Calculated properties

According to r2SCAN, PoO2 (space group Fm-3m) has a heat of formation of -1.0 eV per atom. Experiment gives it a formation enthalpy of -60 kcal/mol (298 K).
At the PBE level, L12 Ti3Al shows a magnetic moment per atom of 0.0 μB/atom.
At the r2SCAN level, ZrOsIrGa (space group F-43m) shows a density ρ of 14.38 g/cm^3 and an atomization energy per atom of 6.55 eV per atom.
At the r2SCAN level, KSc2F7 (space group Cmmm) shows a heat of formation of -4.1 eV per atom.
At the r2SCAN level, InTaO4 (space group P21212) shows a heat of formation of -2.6 eV per atom.
At the r²SCAN+rVV10 level, Li2PtAl (space group F-43m) shows a heat of formation of -0.7 eV per atom.
At the r2SCAN level, CaPtGe3 (space group I4mm) shows a bulk modulus of 93 GPa.
At the r2SCAN level, K3NpMo2O10 (space group P-1) shows an atomic volume of 18 A^3/atom.
At the r2SCAN level, RuTeSe (space group Pca21) shows a magnetic moment per atom of 0.0 μB/atom.
At the r2SCAN level, Na3Cu2OsO6 (space group C2/m) shows a density ρ of 6.20 g/cm^3, an energy relative to the most stable decomposition products of 37 meV per atom and an atomization energy per atom of 4.30 eV per atom.
According to HSEsol, Fr2NaSbCl6 (space group Fm-3m) has an atomic volume of 31 A^3/atom.
According to r²SCAN+rVV10, KVMoCl6 (space group P3) has a largest atomic magnetic moment of 2.24 μ_B and a μ_0M of 0.00 T.